HSE06-D3(BJ)//r²SCAN+rVV10 gives the reaction B2H6(g) → BH3* + BH3(g) (dissociative adsorption) at the two atoms of one dimer (bare Ge and bare Ge) on otherwise H-saturated Ge(001)-2×1 with in-plane strain ε∥ = +1.5% (surface supercell of 2.64 nm²) (remark: not checked against measurements) a binding energy before reaction (negative if bound) of -0.38 eV, an energy change on going from the separated reactants to the separated products of 1.03 eV and a reaction energy for the lowest-energy site found, between separated reactants and separated products of 0.60 eV. HSE06-D3(BJ)//r²SCAN+rVV10 with a ωB97M-V cluster correction predicts that the reaction Si-H* + Zr(NEtMe)4 → Si-NEtMe* + ZrH(NEtMe)3 (ligand's swap with surface hydrogen) on 2×1-reconstructed Si(100) surface with each dimer atom capped by a single hydrogen atom (simulation cell of area 1.18 nm²) (remark: not checked against measurements) has an initial-state adsorption energy ΔE_ads (negative if energetically favourable) of -0.97 eV, a final-state energy with the by-product desorbed, referenced to the isolated reactants of 0.32 eV, a pre-desorption reaction energy E_rxn (vs. separated reactants) of -0.81 eV and a volatile by-product desorption energy of 1.14 eV. r²SCAN+rVV10 gives the ligand transfer F* + Si(CH3)3(NMe2) → NMe2* + SiF(CH3)3, which hands NMe2 to a top Si atom (originally bonded to 3 N and 1 F) on β-Si3N4(0001) surface terminated with 6.0 F and 6.0 NH per nm² (cell area 1.50 nm²) (remark: not checked against measurements) an initial-state adsorption energy E_ads (negative values indicate binding) of -0.52 eV, an energy change of reaction, separated reactants to products after desorption of -0.13 eV, an energy of the adsorbed product state with respect to the separated reactants of -0.66 eV and a ΔE_des of the gaseous product of 0.53 eV. HSE06-D3(BJ)//r²SCAN+rVV10 gives the reaction O-InEt2* + H2O → O-InEt(OH)* + C2H6 (co-reactant's ligand exchange; following O-H* + InEt3 → O-InEt2* + C2H6; the grafted In is bonded to one O and one OH of the surface) on hydroxylated rutile SnO2 (110) surface with terminal and bridging OH densities of 4.7 and 4.7 nm⁻² respectively (surface supercell of 1.29 nm²) (remark: not checked against measurements; sensitive to the slab's thickness) a binding energy before reaction (negative if bound) of -0.76 eV, an energy change on going from the separated reactants to the separated products of -0.97 eV, a pre-desorption reaction energy, from separated reactants to adsorbed products of -1.26 eV and an energy of desorption of the gaseous product of 0.28 eV. HSE06-D3(BJ)//r²SCAN+rVV10 predicts that the reaction O-Mg(C5H5)* + H2O2 → O-Mg(OOH)* + CpH (co-reactant's ligand exchange; following O-H* + MgCp2 → O-Mg(C5H5)* + CpH; the grafted Mg is bonded to one O and one OH of the surface) on α-cristobalite SiO2(101) with 4.9 single silanols per nm² (1.63 nm² cell) (remark: not checked against measurements) has an initial-state adsorption energy ΔE_ads (negative if energetically favourable) of -0.79 eV, a final-state energy with the by-product desorbed, referenced to the isolated reactants of -0.10 eV, a pre-desorption reaction energy E_rxn (vs. separated reactants) of -0.81 eV and a volatile by-product desorption energy of 0.70 eV. r²SCAN+rVV10 gives the etch step (*Ge)2(*SiH)Ge• + XeF2(g) → (*Ge)2(*SiH)GeF + XeF(g) (the dangling bond taking F from XeF2) on H-terminated Si0.5Ge0.5(100)-(2×1) with one H per dimer atom (in-plane cell area of 1.22 nm²) (remark: not checked against measurements; one random arrangement of the alloy) a binding energy of the reactant to the surface (negative if bound) of -0.23 eV.